Simulation summary

PBEsol ΔSCF on r²SCAN+rVV10 geometries run on α-cristobalite SiO2(101) with OSiMe3 and OH coverages of 2.4 and 2.4 nm⁻², surface C atom (bonded to 3 H, and to B of the adsorbate; 1.1 Å below the adsorbate-free surface's top heavy atom) beside reacted BCl3 (split into CH3BCl2 (with CH3 from the slab, with no bond to the surface) and Cl (on Si)), 0.61 nm⁻² coverage (remark: its lab check passed, but had no case like this; one of several forms of this termination; other products may be lower) finished: C 1s XPS peak position on a binding-energy scale zeroed at the adsorbate-free surface's vacuum level and calibrated with one measured line = 288.83 eV